Compound & System & Theory & Remark & Result \\
\hline
p(2×2) asymmetric-dimer reconstruction of clean Si(100) & Cl atom (in Cl2MoO; bonded to Mo; Cl-Mo 2.32 Å) of reacted MoOCl4 (split into Cl2MoO (on Si) and 2 × Cl (on Si)), at a coverage of 0.85/nm² & PBEsol ΔSCF on r²SCAN+rVV10 geometries & its lab check passed, but had no case like this; other products may be lower; less sure, as electrons probably drifted into a level that the hole pulls down & E$_{B}$(Cl 2p3/2) (adsorbate-free surface E$_{vac}$ = 0, calibrated to one experimental line) 204.26 eV \\
amorphous Al$_{2}$O$_{3}$ with 7.2 F atoms/nm² & Cl atom (in BCl2; bonded to B; Cl-B 1.75 Å) of reacted BCl3 (split into BCl2 (on O) and Cl (on Al)), at a coverage of 0.90/nm² & r²SCAN ΔSCF on r²SCAN+rVV10 geometries & its lab check passed, but had no case like this; one small patch, and a learned potential made the glass; the surface is metastable, as it has a lower form; other products may be lower & E$_{B}$(Cl 2p3/2) (adsorbate-free surface E$_{vac}$ = 0, calibrated to one experimental line) 205.95 eV \\
α-cristobalite SiO$_{2}$ (101) with silanol number α$_{OH}$ = 4.9 nm⁻² (single silanols) & Cl atom (in ClF2; bonded to 2 F, and to O of the surface) of reacted ClF3 (split into ClF2HO (with OH from the slab, with no bond to the surface) and F (on Si)), at a coverage of 0.61/nm² & HSE06 ΔSCF on r²SCAN+rVV10 geometries & its lab check passed, but had no case like this; other products may be lower; less sure, as electrons probably drifted into a level that the hole pulls down & E$_{B}$(Cl 2p3/2) (adsorbate-free surface E$_{vac}$ = 0, calibrated to one experimental line) 210.82 eV \\
clean Ru(0001) surface & Cl atom (bonded to 3 Ru of the surface) of reacted AlMeCl2 (split into CH3AlCl (on Ru) and Cl (on Ru)), at a coverage of 0.99/nm² & r²SCAN ΔSCF on r²SCAN+rVV10 geometries & its lab check passed, but had no case like this; other products may be lower & Cl 2p3/2 core-electron binding energy (CEBE) from E$_{F}$ on a scale anchored to one measured line 198.83 eV \\
clean Ir(111) surface & Cl atom (in AlCl2; bonded to Al, and to Ir of the surface) of the adsorbed product of the step AlCl3 → AlCl2* + Cl*, at a coverage of 0.98/nm² & r²SCAN ΔSCF on r²SCAN+rVV10 geometries & its lab check passed, but had no case like this; the product may have lower forms & Cl 2p3/2 core-electron binding energy (CEBE) from E$_{F}$ on a scale anchored to one measured line 198.44 eV \\
hydroxylated monoclinic HfO$_{2}$($\bar{1}$11) surface (2.3 terminal OH/nm², 2.3 bridging OH/nm²) & Cl atom (bonded to Ta; Cl-Ta 2.32 Å; one of 2 alike) of intact adsorbed TaCl5, at a coverage of 0.76/nm² & HSE06 ΔSCF on r²SCAN+rVV10 geometries & its lab check passed, but had no case like this; a bond of the surface opens & E$_{B}$(Cl 2p3/2) (adsorbate-free surface E$_{vac}$ = 0, calibrated to one experimental line) 204.12 eV \\